DFT results

scalar-relativistic LDA predicts that a pair of neutral Zr and Sn atoms in vacuum (lowest-energy state found, zero impact parameter, as a function of c.m. collision energy) (remark: not checked against measurements) has a distance of closest approach r0 at E = 1000 eV of 0.697 Å and a distance of closest approach r0 at E = 3000 eV of 0.4929 Å.
ωB97M-V without VV10//ωB97X-D3(BJ) predicts that gaseous SiMe3(NiPr2) (name: (diisopropylamino)trimethylsilane) has a magnitude of the dipole moment of 0.51 D.
HSE06 predicts that C on Si's site next to a vacancy of Si in 4H-SiC in P63mc (4H polytype, charge -2, spin 1, on the hexagonal site of Si and the quasi-cubic site of Si, about C1 symmetry, nucleus: C with 4 C at 1.57 to 1.69 Å, part of the defect, 1.57 Å from the atom with the most spin) has a carbon-13 contact hyperfine coupling of -15.1 MHz, a dipolar ¹³C hyperfine coupling constant T (A∥ = a_iso + 2T) of 0.42 MHz, a net spin within the atom's Voronoi cell of -0.013 electrons, a l = 0 projected spin population in the atom's PAW sphere of -0.005 electrons and a Np↑ − Np↓ in the atom's PAW sphere of -0.021 electrons.
optB88-vdW//rev-vdW-DF2 gives the reaction SiCl2SiCl3* → SiCl3* + SiCl2* on Si-terminated C54-TiSi2(111) precovered with 8.8 Si per nm² (A = 1.36 nm²) (remark: not checked against measurements) a reaction energy relative to isolated adsorbed species, without coadsorbate interactions of -0.20 eV.